First-principles data

- parsonsite (Pb<sub>2</sub>UO<sub>2</sub>(PO<sub>4</sub>)<sub>2</sub>): HSE06 computed band gap 3.6 eV
- O1 Rh1 Zr3 (Cmcm): r2SCAN computed band gap 0.0 eV
- Bi1 Ca3 P1 (Pm-3m): HSE06 computed band gap 0.6 eV
- Ho<sub>2</sub>Sn<sub>2</sub>O<sub>7</sub> pyrochlore: HSE06 (remark: 4f levels left out) computed band gap 4.5 eV
- Ni2SeS (Cmm2): r2SCAN computed band gap 0.0 eV
- As2 Sr1 (P2<sub>1</sub>/c): r²SCAN+rVV10 computed band gap 0.7 eV
- At2 Na4 O1 (I4/mmm): HSE06 computed band gap 3.0 eV
- Ag2 Br3 Cl1 Hg1 (Cm): HSE06 computed band gap 1.9 eV
- Hf1 Ir4 Sn1 Zn2 (P4/mmm): HSE06 computed band gap 0.0 eV
- Pt1 Si2 Sr1 Zn1 (I-4m2): r2SCAN computed band gap 0.0 eV
- ErTmAg2Te4 (Cmm2): HSE06 (remark: 4f levels left out) computed band gap 1.4 eV
- Mg1 Mn2 O4 (Imma): r²SCAN+U computed band gap 0.7 eV
- Au2 La1 Pd3 (P6/mmm): r2SCAN computed band gap 0.0 eV
- orthorhombic BiVO<sub>4</sub>: GW (G0W0@r²SCAN) computed band gap 4.0 eV
- Ti3Pd2Cu2As4 (Pm): HSE06 computed band gap 0.0 eV
- Al2 C2 Hf3 Ta1 (P3m1): r2SCAN computed band gap 0.0 eV